At the DFT (r2SCAN) level, MgZnO₂:Cl (space group Pmc2₁) with Cl substituting 3.12% of O, [Cl_O] = 1.3×10²¹ cm⁻³ (ordered alloy, periodic array of neutral dopants, site beside 2 Mg and 2 Zn, at the undoped r2SCAN lattice, site symmetry m, no spin-orbit coupling) (remark: the same calculation in HSE06 missed its lab check; another form is close in energy, and other methods may prefer it) shows an optical effective mass along a (undoped host with as many electrons in rigid bands) of 0.496 m_e, an optical effective mass along b (undoped host with as many electrons in rigid bands) of 0.516 m_e and an optical effective mass along c (undoped host with as many electrons in rigid bands) of 0.505 m_e.